Calculated properties

According to DFT-PBEsol, ordered Ge₀.₇Si₀.₃ (No. 160) (-1.5% biaxial strain in the (0001) plane) has an average volume per atom of 21.5 Å3/atom.
At the DFT-PBEsol level, NaO₃F (No. 198) shows an average volume per atom of 12.0 Å3/atom.
At the Stillinger-Weber (force field) level, ordered Hg₀.₅Zn₀.₅S (No. 156) shows an average volume per atom of 22.3 Å3/atom.
At the PET-OMat-S (machine-learned potential) level, NiPt₂Co (No. 8) (-0.5% uniaxial strain along [100]) shows an average volume per atom of 13.4 Å3/atom.